amorphous InGaZnO4 (cooled at 270 K/ps), Zn atom (neighbours O at 2.01, 2.06, 2.07, 2.10 and 2.46 Å; nearest metal In at 3.05 Å; 1.76 Å from the defect) at an O vacancy (charge +1; the missing O was bonded to 2 In and 2 Zn; nearest metals Zn at 1.8 Å, In at 2.0 Å, Zn at 2.1 Å, In at 2.4 Å and Ga at 3.4 Å)
functional: DFT-r2SCAN
remark: not checked against measurements; a learned potential made the glass; it may ionize in a larger cell; the isotropic part lacks core polarization; this form is never the stable one in HSE06
zinc-67 isotropic hyperfine constant: 67.4 MHz
principal ⁶⁷Zn HFCC (smallest in magnitude): 63.0 MHz
principal value of A(⁶⁷Zn) with the second-largest magnitude: 66.3 MHz
⁶⁷Zn HFC tensor principal value of greatest magnitude: 72.9 MHz